First-principles data

According to transition-state theory on r²SCAN on r²SCAN+rVV10 geometries, one N2 molecule in low-density SiO2 glass (remark: not checked against measurements; the glass is a bond-switching model; uncertain by an order of magnitude or more; a real film may be far more permeable; in some cells one of the path's saddles is unconfirmed, so the barrier may be too low, or the top is approximate, as no saddle converged, or what the saddle joins is unconfirmed, or the barrier is only a lower bound for its path) has a decadic logarithm of the gas permeability coefficient in mol/(m s Pa), low-concentration limit, 25 °C, median of 5 model cells of -17.1, a decadic logarithm of the gas permeability coefficient in mol/(m s Pa), low-concentration limit, 200 °C, median of 5 model cells of -16.0, a decadic logarithm of the gas permeability coefficient in mol/(m s Pa), low-concentration limit, 400 °C, median of 5 model cells of -15.3 and a decadic logarithm of the gas permeability coefficient in mol/(m s Pa), low-concentration limit, 900 °C, median of 5 model cells of -14.5.